Compound	Symmetry	Theory	Result
CeCu₂Zn₃ intermetallic	P6/mmm, No. 191	r2SCAN meta-GGA	ħω_p (intraband, unscreened) 4.24 eV; lowest principal unscreened plasma frequency 3.97 eV; first (lowest) plasmon energy 12.57 eV; plasmonic FOM (−Re ε/Im ε) at 633 nm 0.72; solar absorptivity of the opaque material 35 %; T_vis of a 10 nm film 34 %
YPt₃P (yttrium platinum phosphide)	I4mm, No. 107	r2SCAN meta-GGA	ħω_p (intraband, unscreened) 3.95 eV; first (lowest) plasmon energy 15.66 eV; plasmonic FOM (−Re ε/Im ε) at 633 nm 0.31; solar absorptivity of the opaque material 45 %; T_vis of a 10 nm film 32 %; spectral width of the hyperbolic regime 0.00 eV
Mg₃Pd₁₂Zn intermetallic	P4/mmm, No. 123	r2SCAN meta-GGA	ħω_p (intraband, unscreened) 5.25 eV; lowest principal unscreened plasma frequency 5.16 eV; plasmonic FOM (−Re ε/Im ε) at 633 nm 0.33; solar absorptivity of the opaque material 31 %; T_vis of a 10 nm film 25 %; spectral width of the hyperbolic regime 0.00 eV
Sr4Ag2Ga	R-3m	r2SCAN meta-GGA	ħω_p (intraband, unscreened) 2.66 eV; first (lowest) plasmon energy 7.25 eV; plasmonic FOM (−Re ε/Im ε) at 633 nm 1.2; solar absorptivity of the opaque material 37 %; T_vis of a 10 nm film 53 %; spectral width of the hyperbolic regime 0.00 eV